Relaxed structures from a DFT study of BBr2 adsorbed on Mo(111)

They can include metastable forms and reference structures, such as a clean host or a free molecule. Learned potentials proposed many of the starting structures, and made any amorphous part.

A slab (BBr2Mo84), relaxed in rev-vdW-DF2 with the first 42 atoms held:
87
Lattice="11.7814 0 0 -5.8907 10.203 0 0 0 25" pbc="T T F"
Mo 9.257 0.486 6
Mo 1.683 1.943 6
Mo 5.891 3.401 6
Mo -1.683 4.859 6
Mo 2.525 6.316 6
Mo 6.732 7.774 6
Mo -0.841 9.231 6
Mo 6.732 0.972 6.909
Mo -0.841 2.429 6.909
Mo 3.366 3.887 6.909
Mo 7.574 5.344 6.909
Mo 0 6.802 6.909
Mo 4.208 8.26 6.909
Mo -3.366 9.717 6.909
Mo 0 0 7.818
Mo 4.208 1.458 7.818
Mo 8.415 2.915 7.818
Mo 0.842 4.373 7.818
Mo 5.049 5.83 7.818
Mo -2.525 7.288 7.818
Mo 1.683 8.745 7.818
Mo 9.257 0.486 8.727
Mo 1.683 1.943 8.727
Mo 5.891 3.401 8.727
Mo -1.683 4.859 8.727
Mo 2.525 6.316 8.727
Mo 6.732 7.774 8.727
Mo -0.841 9.231 8.727
Mo 6.732 0.972 9.636
Mo -0.841 2.429 9.636
Mo 3.366 3.887 9.636
Mo 7.574 5.344 9.636
Mo 0 6.802 9.636
Mo 4.208 8.26 9.636
Mo -3.366 9.717 9.636
Mo 0 0 10.545
Mo 4.208 1.458 10.545
Mo 8.415 2.915 10.545
Mo 0.842 4.373 10.545
Mo 5.049 5.83 10.545
Mo -2.525 7.288 10.545
Mo 1.683 8.745 10.545
Mo 6.734 7.772 11.441
Mo 9.259 0.478 11.459
Mo 1.689 1.945 11.473
Mo 5.878 3.401 11.47
Mo -1.673 4.868 11.466
Mo 2.526 6.313 11.476
Mo -0.842 9.227 11.472
Mo 6.724 0.965 12.394
Mo -0.84 2.429 12.391
Mo 3.362 3.887 12.412
Mo 7.576 5.333 12.37
Mo 0.008 6.808 12.415
Mo 4.197 8.248 12.355
Mo -3.364 9.725 12.393
Mo 8.41 2.918 13.223
Mo 11.766 0.011 13.305
Mo 4.196 1.436 13.315
Mo 0.828 4.374 13.313
Mo 5.065 5.832 13.311
Mo -2.532 7.278 13.31
Mo 1.695 8.747 13.306
Mo 6.726 7.799 14.114
Mo 9.239 0.52 14.18
Mo -1.689 4.84 14.249
Mo 1.685 1.933 14.283
Mo 5.891 3.384 14.259
Mo 2.52 6.322 14.278
Mo -0.841 9.204 14.283
Mo 6.75 0.981 15.024
Mo -0.872 2.419 15.03
Mo 3.361 3.884 15.031
Mo 7.604 5.246 15.045
Mo 0.014 6.811 15.045
Mo 4.207 8.239 15.057
Mo -3.397 9.706 15.071
Mo 11.716 0.017 15.788
Mo 4.2 1.43 15.759
Mo 0.841 4.368 15.751
Mo 5.135 5.867 15.812
Mo -2.606 7.296 15.813
Mo 1.704 8.779 15.8
Mo 8.41 2.882 15.889
B 6.972 7.191 16.165
Br 3.819 9.118 17.543
Br 8.399 2.955 18.324

A slab (BBr2Mo84), relaxed in rev-vdW-DF2 with the first 42 atoms held:
87
Lattice="11.7814 0 0 -5.8907 10.203 0 0 0 25" pbc="T T F"
Mo 9.257 0.486 6
Mo 1.683 1.943 6
Mo 5.891 3.401 6
Mo -1.683 4.859 6
Mo 2.525 6.316 6
Mo 6.732 7.774 6
Mo -0.841 9.231 6
Mo 6.732 0.972 6.909
Mo -0.841 2.429 6.909
Mo 3.366 3.887 6.909
Mo 7.574 5.344 6.909
Mo 0 6.802 6.909
Mo 4.208 8.26 6.909
Mo -3.366 9.717 6.909
Mo 0 0 7.818
Mo 4.208 1.458 7.818
Mo 8.415 2.915 7.818
Mo 0.842 4.373 7.818
Mo 5.049 5.83 7.818
Mo -2.525 7.288 7.818
Mo 1.683 8.745 7.818
Mo 9.257 0.486 8.727
Mo 1.683 1.943 8.727
Mo 5.891 3.401 8.727
Mo -1.683 4.859 8.727
Mo 2.525 6.316 8.727
Mo 6.732 7.774 8.727
Mo -0.841 9.231 8.727
Mo 6.732 0.972 9.636
Mo -0.841 2.429 9.636
Mo 3.366 3.887 9.636
Mo 7.574 5.344 9.636
Mo 0 6.802 9.636
Mo 4.208 8.26 9.636
Mo -3.366 9.717 9.636
Mo 0 0 10.545
Mo 4.208 1.458 10.545
Mo 8.415 2.915 10.545
Mo 0.842 4.373 10.545
Mo 5.049 5.83 10.545
Mo -2.525 7.288 10.545
Mo 1.683 8.745 10.545
Mo 1.678 1.944 11.441
Mo 9.26 0.476 11.467
Mo 5.882 3.405 11.458
Mo -1.677 4.87 11.472
Mo 2.521 6.315 11.477
Mo 6.729 7.779 11.475
Mo -0.841 9.228 11.475
Mo 6.735 0.963 12.393
Mo -0.851 2.426 12.369
Mo 3.361 3.894 12.353
Mo 7.574 5.348 12.391
Mo 0.002 6.801 12.414
Mo 4.21 8.245 12.414
Mo -3.353 9.705 12.395
Mo 8.417 2.911 13.226
Mo 11.773 0.007 13.307
Mo 4.222 1.462 13.304
Mo 0.834 4.357 13.317
Mo 5.04 5.814 13.306
Mo -2.545 7.303 13.318
Mo 1.685 8.752 13.311
Mo 1.709 1.927 14.111
Mo 5.927 3.391 14.181
Mo 9.236 0.494 14.255
Mo -1.704 4.86 14.254
Mo 2.522 6.307 14.276
Mo 6.702 7.782 14.286
Mo -0.859 9.229 14.284
Mo 6.733 0.997 15.036
Mo -0.942 2.442 15.045
Mo 7.568 5.313 15.019
Mo -0.008 6.806 15.034
Mo 4.205 8.235 15.043
Mo 3.345 3.888 15.056
Mo -3.362 9.742 15.073
Mo 0.034 0.059 15.81
Mo 4.238 1.494 15.792
Mo 0.817 4.264 15.811
Mo 5.059 5.793 15.798
Mo -2.563 7.296 15.762
Mo 1.669 8.74 15.751
Mo 8.383 2.918 15.895
B 1.067 2.013 16.165
Br 4.301 3.793 17.544
Br 8.423 2.909 18.331

A slab (BBr2Mo84), relaxed in rev-vdW-DF2 with the first 42 atoms held:
87
Lattice="11.7814 0 0 -5.8907 10.203 0 0 0 25" pbc="T T F"
Mo 9.257 0.486 6
Mo 1.683 1.943 6
Mo 5.891 3.401 6
Mo -1.683 4.859 6
Mo 2.525 6.316 6
Mo 6.732 7.774 6
Mo -0.841 9.231 6
Mo 6.732 0.972 6.909
Mo -0.841 2.429 6.909
Mo 3.366 3.887 6.909
Mo 7.574 5.344 6.909
Mo 0 6.802 6.909
Mo 4.208 8.26 6.909
Mo -3.366 9.717 6.909
Mo 0 0 7.818
Mo 4.208 1.458 7.818
Mo 8.415 2.915 7.818
Mo 0.842 4.373 7.818
Mo 5.049 5.83 7.818
Mo -2.525 7.288 7.818
Mo 1.683 8.745 7.818
Mo 9.257 0.486 8.727
Mo 1.683 1.943 8.727
Mo 5.891 3.401 8.727
Mo -1.683 4.859 8.727
Mo 2.525 6.316 8.727
Mo 6.732 7.774 8.727
Mo -0.841 9.231 8.727
Mo 6.732 0.972 9.636
Mo -0.841 2.429 9.636
Mo 3.366 3.887 9.636
Mo 7.574 5.344 9.636
Mo 0 6.802 9.636
Mo 4.208 8.26 9.636
Mo -3.366 9.717 9.636
Mo 0 0 10.545
Mo 4.208 1.458 10.545
Mo 8.415 2.915 10.545
Mo 0.842 4.373 10.545
Mo 5.049 5.83 10.545
Mo -2.525 7.288 10.545
Mo 1.683 8.745 10.545
Mo 2.525 6.317 11.445
Mo 9.261 0.487 11.467
Mo 1.681 1.942 11.471
Mo 5.893 3.406 11.469
Mo -1.679 4.86 11.475
Mo 6.729 7.766 11.471
Mo -0.843 9.227 11.463
Mo 6.732 0.969 12.38
Mo -0.838 2.432 12.396
Mo 3.368 3.877 12.374
Mo 7.579 5.353 12.413
Mo -0.002 6.795 12.358
Mo 4.208 8.257 12.358
Mo -3.381 9.706 12.396
Mo 4.207 1.442 13.29
Mo 8.407 2.929 13.306
Mo 0.848 4.381 13.316
Mo 5.036 5.832 13.32
Mo -2.507 7.289 13.315
Mo 1.678 8.749 13.309
Mo 5.874 10.178 13.307
Mo 2.51 6.344 14.147
Mo 9.253 0.489 14.195
Mo -0.837 9.223 14.189
Mo 1.648 1.915 14.263
Mo 5.903 3.414 14.259
Mo -1.684 4.875 14.273
Mo 6.722 7.753 14.278
Mo 6.734 0.954 15.011
Mo -0.858 2.409 15.024
Mo 3.392 3.773 15.015
Mo -3.383 9.712 15.026
Mo 7.596 5.363 15.052
Mo 0.004 6.813 15.085
Mo 4.187 8.261 15.079
Mo 8.415 2.912 15.747
Mo 4.213 1.4 15.765
Mo 0.926 4.391 15.819
Mo 4.955 5.793 15.825
Mo -2.508 7.333 15.814
Mo 1.651 8.819 15.828
Mo 5.84 10.2 15.806
B 2.755 5.624 16.185
Br -0.383 7.591 17.585
Br 3.978 9.11 17.581

A slab (BBr2Mo84), relaxed in rev-vdW-DF2 with the first 42 atoms held:
87
Lattice="11.7814 0 0 -5.8907 10.203 0 0 0 25" pbc="T T F"
Mo 9.257 0.486 6
Mo 1.683 1.943 6
Mo 5.891 3.401 6
Mo -1.683 4.859 6
Mo 2.525 6.316 6
Mo 6.732 7.774 6
Mo -0.841 9.231 6
Mo 6.732 0.972 6.909
Mo -0.841 2.429 6.909
Mo 3.366 3.887 6.909
Mo 7.574 5.344 6.909
Mo 0 6.802 6.909
Mo 4.208 8.26 6.909
Mo -3.366 9.717 6.909
Mo 0 0 7.818
Mo 4.208 1.458 7.818
Mo 8.415 2.915 7.818
Mo 0.842 4.373 7.818
Mo 5.049 5.83 7.818
Mo -2.525 7.288 7.818
Mo 1.683 8.745 7.818
Mo 9.257 0.486 8.727
Mo 1.683 1.943 8.727
Mo 5.891 3.401 8.727
Mo -1.683 4.859 8.727
Mo 2.525 6.316 8.727
Mo 6.732 7.774 8.727
Mo -0.841 9.231 8.727
Mo 6.732 0.972 9.636
Mo -0.841 2.429 9.636
Mo 3.366 3.887 9.636
Mo 7.574 5.344 9.636
Mo 0 6.802 9.636
Mo 4.208 8.26 9.636
Mo -3.366 9.717 9.636
Mo 0 0 10.545
Mo 4.208 1.458 10.545
Mo 8.415 2.915 10.545
Mo 0.842 4.373 10.545
Mo 5.049 5.83 10.545
Mo -2.525 7.288 10.545
Mo 1.683 8.745 10.545
Mo 9.257 0.482 11.468
Mo 1.683 1.945 11.478
Mo 5.888 3.393 11.46
Mo -1.677 4.852 11.458
Mo 2.519 6.319 11.47
Mo 6.73 7.781 11.456
Mo -0.837 9.236 11.47
Mo 7.573 5.341 12.306
Mo 6.735 0.967 12.406
Mo -0.846 2.421 12.407
Mo 3.367 3.889 12.404
Mo -0.006 6.804 12.402
Mo 4.203 8.251 12.402
Mo -3.365 9.71 12.405
Mo 11.774 0.002 13.302
Mo 4.196 1.451 13.301
Mo 8.412 2.912 13.284
Mo 0.844 4.37 13.299
Mo 5.058 5.829 13.258
Mo -2.538 7.278 13.256
Mo 1.681 8.745 13.308
Mo 5.873 3.391 14.223
Mo -1.677 4.859 14.221
Mo 6.722 7.771 14.224
Mo 9.243 0.497 14.29
Mo 1.671 1.944 14.3
Mo 2.549 6.315 14.282
Mo -0.869 9.208 14.283
Mo 6.732 0.994 15.033
Mo -0.884 2.443 15.039
Mo 3.391 3.916 15.04
Mo 7.562 5.354 14.962
Mo -0.034 6.803 15.029
Mo 4.223 8.222 15.038
Mo -3.369 9.664 15.038
Mo 11.767 -0.001 15.742
Mo 4.193 1.448 15.738
Mo 0.833 4.375 15.737
Mo 1.675 8.75 15.744
Mo 8.362 3.044 15.812
Mo 5.093 5.81 15.858
Mo -2.564 7.237 15.851
B 7.683 5.046 17.111
Br 5.91 4.992 18.256
Br -2.671 6.091 18.254
